At the LDA level, the c-BN(1 1 0) surface (5.1 Å slab) (remark: doubtful: it includes the strain energy of another functional's geometry) shows a surface energy of 3.3 J m-2.

According to PBEsol, the ordered Cd0.2Hg0.2Zn0.6S(11-20) surface (space group R3m) (5.9 Å slab) has a surface energy of 0.4 J m-2.